Computed values

| formula | symmetry | case | method | ΔE_sub [eV] |
|---|---|---|---|---|
| ordered Mg0.5Hg0.5In2S4 | F-43m | substitutional Zn on the Hg site (Zn(Hg)), sublattice concentration 1/4 | PBEsol | -1.03 |